First-principles data

When a Sr-for-Ba substitution (Sr_Ba) in Ga3Pt4Ba2Sb (space group C222) (site fraction 1/6) is calculated with r²SCAN, the average DOS within approximately ±0.4 eV of the Fermi level is 0.387 states/eV per atom.

We ran MS-PBEl on CsCl-type ruthenium monoaluminide and found that its average DOS within approximately ±0.4 eV of the Fermi level is 0.745 states/eV per atom.

We ran r2SCAN+SOC on a S-for-Te substitution (S_Te) (next to 1 Ge and 2 Sb) in a sheet of GeSbTe3 (16.7% S-doped) and found that its average DOS within approximately ±0.4 eV of the Fermi level is 0.434 states/eV per atom.

When an Ag-for-Ir substitution (Ag_Ir) in A15 IrCr3 (site fraction 1/8) is calculated with PBEsol, the average DOS within approximately ±0.4 eV of the Fermi level is 1.346 states/eV per atom.

We ran GAM on an In-for-Mg substitution (In_Mg) (site 1 of 3) in Ga6ZnMg5 (space group Immm) (site fraction 1/15) and found that its average DOS within approximately ±0.4 eV of the Fermi level is 0.367 states/eV per atom.

When a Pt-for-Nb substitution (Pt_Nb) in C15 Cr2Nb (space group Fd-3m) (site fraction 1/8) is calculated with TPSS, the average DOS within approximately ±0.4 eV of the Fermi level is 1.064 states/eV per atom.

When Sc3CP (space group Cmcm) is calculated with MVS (remark: doubtful: the average over energy may be far from the value at the Fermi level itself, and can even change the other way), the average DOS within approximately ±0.4 eV of the Fermi level is 0.649 states/eV per atom.

When ZrHf5N6 (space group R32) is calculated with r²SCAN, the average DOS within approximately ±0.4 eV of the Fermi level is 0.240 states/eV per atom.

When a neutral C interstitial in Y3N2 (space group R-3m) (35-atom cell) is calculated with r²SCAN, the average DOS within approximately ±0.4 eV of the Fermi level is 0.490 states/eV per atom.

When a Li-for-Mg substitution (Li_Mg) in GaAgPtMg (space group F-43m) (site fraction 1/8) is calculated with HISS, the average DOS within approximately ±0.4 eV of the Fermi level is 0.262 states/eV per atom.

We ran HSE06 on a Zn-for-Ga substitution (Zn_Ga) (10-fold site) in Ga4Ir2Sc (space group R-3m) (site fraction 1/16) and found that its average DOS within approximately ±0.4 eV of the Fermi level is 0.360 states/eV per atom.

When CuRh3 (space group I4/mmm) is calculated with BEEF-vdW, the average DOS within approximately ±0.4 eV of the Fermi level is 1.226 states/eV per atom.

We ran HSE06+D3(BJ) on a neutral Ir-site vacancy (V_Ir) in NiIrSe4 (space group C2/m) (supercell of 36 atoms) and found that its average DOS within approximately ±0.4 eV of the Fermi level is 0.291 states/eV per atom.

We ran v2-sregTM on an Au-for-Ag substitution (Au_Ag) in TlAgO2 (space group R-3m) (25% Au-doped) and found that its average DOS within approximately ±0.4 eV of the Fermi level is 0.260 states/eV per atom.

When a neutral C interstitial (C_i) in NbZrGe2Sb2 (space group P4mm) (supercell of 24 atoms) is calculated with HSE06, the average DOS within approximately ±0.4 eV of the Fermi level is 0.265 states/eV per atom.

We ran PBEsol on HgIn4Te3 (space group P2/c) and found that its average DOS within approximately ±0.4 eV of the Fermi level is 0.359 states/eV per atom, its modulus of rigidity (Hill average) is 11.76 GPa, its VRH-averaged elastic modulus E is 32.11 GPa, its ν (Hill average) is 0.365, its longitudinal sound velocity v_l (polycrystalline) is 2.715 km s⁻¹ and its transverse elastic wave velocity in the polycrystal is 1.251 km s⁻¹.